Q: What does r2SCAN ΔSCF on r2SCAN+rVV10 geometries give for a surface Zr atom (bonded to 4 O, and to Cl of the adsorbate; 0.5 Å below the adsorbate-free surface's top heavy atom) beside reacted MoO2Cl2 (split into ClMoO2 (on O and Zr) and Cl (on Zr)) on clean m-ZrO₂(001) (areal coverage of 0.93 per square nanometer) (remark: its lab check passed, but had no case like this; the surface is metastable, as it has a lower form; its calibration, in a metal, may not carry over; other products may be lower; less sure for a transition metal in a compound)?
A: The core-level Zr 3d5/2 binding energy (from the vacuum level of the adsorbate-free surface, calibrated to one measured line) is 187.34 eV.

Q: What does r2SCAN ΔSCF on r2SCAN+rVV10 geometries give for a Zr atom (bonded to 4 Cl, and to 2 O of the surface) of intact adsorbed ZrCl4 on bare amorphous Al2O3 (coverage 0.90 per nm²) (remark: its lab check passed, but had no case like this; one small patch, and a learned potential made the glass; its calibration, in a metal, may not carry over; at best metastable, as a reacted form is lower; less sure for a transition metal in a compound)?
A: The core-level Zr 3d5/2 binding energy (from the vacuum level of the adsorbate-free surface, calibrated to one measured line) is 188.42 eV.

Q: What does HSE06 ΔSCF on r2SCAN+rVV10 geometries give for a Zr atom (bonded to 4 N, and to O of the surface) of intact adsorbed Zr(NMe2)4 on dried amorphous SiO2, with strained, exposed Si and 1.4 free OH per nm² (coverage 0.69 per nm²) (remark: its lab check passed, but had no case like this; one small patch, and a learned potential made the glass; the surface is metastable, as it has a lower form; its calibration, in a metal, may not carry over; less sure for a transition metal in a compound)?
A: The core-level Zr 3d5/2 binding energy (from the vacuum level of the adsorbate-free surface, calibrated to one measured line) is 187.22 eV.

Task: estimate the r2SCAN ΔSCF on r2SCAN+rVV10 geometries result for a Zr atom (in C9H17N2Zr; bonded to 2 N and 5 C, and to 2 O of the surface) of the adsorbed product of the step ZrCp(NMe2)3 → Zr(C5H5)(NMe2)2* + NMe2* on clean m-HfO₂(1̄11) (areal coverage of 0.76 per square nanometer) (remark: its lab check passed, but had no case like this; its calibration, in a metal, may not carry over; the product may have lower forms; less sure for a transition metal in a compound).
Answer: core-level Zr 3d5/2 binding energy (from the vacuum level of the adsorbate-free surface, calibrated to one measured line) 186.66 eV

Q: What does RPBE ΔSCF on r2SCAN+rVV10 geometries give for a Zr atom (bonded to 4 N, and to 2 Al of the surface) of intact adsorbed Zr(NMe2)4 on bare Al(111) surface (areal coverage of 0.91 per square nanometer) (remark: its lab check passed, but had no case like this; its calibration, in a metal, may not carry over; less sure for a transition metal in a compound)?
A: The core-level Zr 3d5/2 binding energy (from the Fermi level, calibrated to one measured line) is 180.30 eV.